{"formula": "NiCo2Fe (1 1 0)", "sg": "P4mm", "case": "5.2 Å film", "xc": "HISS", "remark": "doubtful: it includes the strain energy of another functional's geometry", "surface energy [J/m²]": 1.47}
{"formula": "LaBaNO (11-20)", "sg": "R3m", "case": "9.4 Å film", "xc": "PBEsol+D3", "remark": "doubtful: it includes the strain energy of another functional's geometry", "surface energy [J/m²]": 1.17}
{"formula": "ScRhCuAl", "sg": "F-43m", "case": "(110) surface, 10.9 Å film", "xc": "HSE06", "remark": "doubtful: it includes the strain energy of another functional's geometry", "surface energy [J/m²]": 1.44}
{"formula": "MoWTa (1 0 0)", "sg": "Fmm2", "case": "4.8 Å film", "xc": "EAM (force field)", "surface energy [J/m²]": 2.62}
{"formula": "InPt2Ca2 (1 0 0)", "sg": "C2/c", "case": "19.3 Å film", "xc": "r2SCAN+SOC", "remark": "doubtful: it includes the strain energy of another functional's geometry", "surface energy [J/m²]": 1.12}
{"formula": "CsVMo2O8", "sg": "P-3m1", "case": "(10-10) surface, 9.8 Å film", "xc": "SevenNet-l3i5 (machine-learned potential)", "surface energy [J/m²]": 0.82}
{"formula": "Mo3V2Nb4 (11-20)", "sg": "P-3m1", "case": "6.7 Å film", "xc": "vdW-DF-cx", "remark": "doubtful: it includes the strain energy of another functional's geometry", "surface energy [J/m²]": 3.01}
{"formula": "CuAgLa2 (1 1 0)", "sg": "Pmc2_1", "case": "7.3 Å film", "xc": "r2SCAN", "surface energy [J/m²]": 1.05}